First-principles data

a-In–Ga–Zn–O with cation ratio In:Ga:Zn = 1:3:6, Zn atom (bonded to 4 O at 1.94 to 2.09 Å), defect-free, melt-quenched sample 3; r2SCAN with semicore states (remark: such values missed their lab check; a learned potential made the glass); C_Q(⁶⁷Zn) 13.0 MHz
amorphous InGaZnO4 (a-InGaZnO4), Zn atom (bonded to 4 O; 3.95 Å from the defect) at an O vacancy holding one H (charge +1; as H on metal; the missing O was bonded to 2 Ga and 1 Zn; nearest metals Zn at 2.2 Å, Ga at 2.2 Å, Ga at 2.4 Å, Zn at 2.8 Å and Ga at 3.2 Å); HSE06 on r2SCAN geometries (remark: such values missed their lab check; a learned potential made the glass); C_Q(⁶⁷Zn) -24.5 MHz
a-In–Ga–Zn–O with cation ratio In:Ga:Zn = 5:1:6, Zn atom (bonded to 5 O; 3.90 Å from the defect) at an O vacancy holding two H (charge +2; as one H on metal and a hydroxyl; the missing O was bonded to 1 In and 3 Zn; nearest metals Zn at 1.8 Å, In at 2.0 Å, Zn at 2.4 Å, Zn at 2.4 Å and In at 3.6 Å); DFT-r2SCAN (remark: such values missed their lab check; a learned potential made the glass; includes a lasting rearrangement of the glass); C_Q(⁶⁷Zn) -7.5 MHz; quadrupolar asymmetry 0.76
amorphous In-Ga-Zn oxide (In:Ga:Zn = 1:1:2), Zn atom (bonded to 4 O at 1.90 to 2.09 Å), defect-free, quenched sample 5; LAK on r2SCAN geometries (remark: such values missed their lab check; a learned potential made the glass); C_Q(⁶⁷Zn) 23.2 MHz
a-In–Ga–Zn–O with cation ratio In:Ga:Zn = 1:2:1, Zn atom (bonded to 4 O at 1.90 to 2.08 Å), defect-free, melt-quenched sample 4; DFT-r2SCAN (remark: such values missed their lab check; a learned potential made the glass); C_Q(⁶⁷Zn) -24.0 MHz; quadrupolar asymmetry 0.25
amorphous Ga-Zn oxide (Ga:Zn = 1:5), Zn atom (neighbours O at 1.97, 2.02 and 2.06 Å; H at 1.62 Å; nearest metal Zn at 2.69 Å; 1.62 Å from the defect) at interstitial H (charge -1; as H on metal; nearest metals Zn at 1.6 Å, Zn at 1.7 Å, Zn at 3.2 Å, Zn at 3.2 Å and Zn at 3.2 Å); DFT-r2SCAN (remark: such values missed their lab check; a learned potential made the glass; usually not the lowest form at this charge); C_Q(⁶⁷Zn) -19.3 MHz; quadrupolar asymmetry 0.55
a-In–Ga–Zn–O with cation ratio In:Ga:Zn = 1:1:4, Zn atom (bonded to 4 O; 3.55 Å from the defect) at interstitial H (charge -1; as a hydroxyl; nearest metals In at 2.4 Å, Zn at 2.5 Å, In at 2.6 Å, Zn at 2.6 Å and Ga at 3.5 Å); LAK on r2SCAN geometries (remark: such values missed their lab check; a learned potential made the glass; it may ionize in a larger cell; metals trap two of the electrons, and in HSE06 such forms are almost never as stable as charge +1); C_Q(⁶⁷Zn) 11.0 MHz
amorphous In-Zn mixed oxide with a molar In-to-Zn ratio of 1:1, Zn atom (bonded to 4 O; 3.30 Å from the defect) at interstitial H (charge -1; as H on metal; nearest metals Zn at 1.7 Å, Zn at 1.8 Å, In at 2.2 Å, Zn at 3.3 Å and Zn at 3.3 Å); DFT-r2SCAN (remark: such values missed their lab check; a learned potential made the glass; usually not the lowest form at this charge; includes a lasting rearrangement of the glass); C_Q(⁶⁷Zn) 20.7 MHz; quadrupolar asymmetry 0.58
amorphous In-Ga-Zn oxide (In:Ga:Zn = 4:2:3), Zn atom (bonded to 5 O; to 4 O without the defect; 3.87 Å from the defect) at interstitial H (charge -1; as H on metal; nearest metals In at 1.8 Å, Ga at 2.3 Å, Ga at 2.7 Å, Zn at 2.8 Å and Zn at 3.0 Å); LAK on r2SCAN geometries (remark: such values missed their lab check; a learned potential made the glass; usually not the lowest form at this charge); C_Q(⁶⁷Zn) 27.5 MHz
a-In–Ga–Zn–O with cation ratio In:Ga:Zn = 2:1:2, Zn atom (bonded to 4 O at 1.88 to 2.13 Å), defect-free, melt-quenched sample 1; HSE06 on r2SCAN geometries (remark: such values missed their lab check; a learned potential made the glass; the sign means little, as η is near 1); C_Q(⁶⁷Zn) 41.8 MHz
a-In–Ga–Zn–O with cation ratio In:Ga:Zn = 3:1:1, Zn atom (neighbours O at 1.88, 1.93 and 2.00 Å; nearest metal In at 3.00 Å; 2.36 Å from the defect) at an O vacancy (charge +2; the missing O was bonded to 2 In and 2 Zn; nearest metals In at 2.2 Å, In at 2.3 Å, Zn at 2.4 Å, Zn at 2.8 Å and Zn at 3.0 Å); DFT-r2SCAN (remark: such values missed their lab check; a learned potential made the glass); C_Q(⁶⁷Zn) 47.2 MHz; quadrupolar asymmetry 0.65
a-In–Ga–Zn–O with cation ratio In:Ga:Zn = 2:1:3, Zn atom (bonded to 4 O; 3.46 Å from the defect) at an O vacancy holding one H (charge +1; as H on metal; the missing O was bonded to 1 In and 2 Zn; nearest metals Zn at 2.0 Å, Zn at 2.2 Å, In at 2.5 Å, Zn at 3.0 Å and In at 3.1 Å); HSE06 on r2SCAN geometries (remark: such values missed their lab check; a learned potential made the glass); C_Q(⁶⁷Zn) -27.8 MHz
a-In–Ga–Zn–O with cation ratio In:Ga:Zn = 3:1:2, Zn atom (bonded to 4 O at 1.86 to 2.08 Å), defect-free, melt-quenched sample 6; r2SCAN with semicore states (remark: such values missed their lab check; a learned potential made the glass); C_Q(⁶⁷Zn) -32.2 MHz
a-In–Ga–Zn–O with cation ratio In:Ga:Zn = 1:3:2, Zn atom (bonded to 4 O; 2.92 Å from the defect) at interstitial H (charge -1; as a hydroxyl; nearest metals Ga at 2.3 Å, Zn at 2.6 Å, Ga at 2.7 Å, Zn at 2.9 Å and Zn at 3.3 Å); DFT-r2SCAN (remark: such values missed their lab check; a learned potential made the glass; metals trap two of the electrons, and in HSE06 such forms are almost never as stable as charge +1); C_Q(⁶⁷Zn) 16.3 MHz; quadrupolar asymmetry 0.38
a-In–Ga–Zn–O with cation ratio In:Ga:Zn = 2:2:1, Zn atom (bonded to 4 O at 1.93 to 2.15 Å), defect-free, melt-quenched sample 7; r2SCAN with semicore states (remark: such values missed their lab check; a learned potential made the glass); C_Q(⁶⁷Zn) 23.6 MHz
amorphous In-Zn mixed oxide with a molar In-to-Zn ratio of 1:2, Zn atom (bonded to 5 O at 1.98 to 2.20 Å), defect-free, melt-quenched sample 2; r2SCAN with semicore states (remark: such values missed their lab check; a learned potential made the glass; the sign means little, as η is near 1); C_Q(⁶⁷Zn) 14.2 MHz
amorphous In-Zn oxide (In:Zn = 1:3), Zn atom (bonded to 4 O; 2.38 Å from the defect) at interstitial H (charge -1; as a hydroxyl; nearest metals Zn at 2.4 Å, Zn at 2.5 Å, Zn at 2.6 Å, Zn at 2.6 Å and Zn at 2.7 Å); HSE06 on r2SCAN geometries (remark: such values missed their lab check; a learned potential made the glass; it may ionize in a larger cell; metals trap two of the electrons, and in HSE06 such forms are almost never as stable as charge +1); C_Q(⁶⁷Zn) -21.9 MHz
a-In–Ga–Zn–O with cation ratio In:Ga:Zn = 2:1:1, Zn atom (bonded to 4 O; 3.14 Å from the defect) at an O vacancy holding two H (charge 0; as two H on metals; the missing O was bonded to 2 In and 2 Zn; nearest metals Zn at 2.0 Å, In at 2.1 Å, In at 2.2 Å, Zn at 2.5 Å and Zn at 3.4 Å); LAK on r2SCAN geometries (remark: such values missed their lab check; a learned potential made the glass); C_Q(⁶⁷Zn) -15.7 MHz
a-In–Ga–Zn–O with cation ratio In:Ga:Zn = 5:1:3, Zn atom (bonded to 4 O; to 5 O without the defect; 2.50 Å from the defect) at an O vacancy (charge 0; the missing O was bonded to 2 In, 1 Ga and 1 Zn; nearest metals In at 1.6 Å, In at 2.0 Å, Zn at 2.5 Å, Ga at 2.8 Å and Zn at 3.6 Å); LAK on r2SCAN geometries (remark: such values missed their lab check; a learned potential made the glass; the sign means little, as η is near 1); C_Q(⁶⁷Zn) -20.1 MHz
amorphous In-Ga-Zn oxide (In:Ga:Zn = 2:3:1), Zn atom (bonded to 6 O; 3.32 Å from the defect) at interstitial H (charge -1; as H on metal; nearest metals Zn at 1.6 Å, Ga at 2.6 Å, Ga at 2.7 Å, Ga at 3.1 Å and Ga at 3.1 Å); HSE06 on r2SCAN geometries (remark: such values missed their lab check; a learned potential made the glass; usually not the lowest form at this charge); C_Q(⁶⁷Zn) 23.1 MHz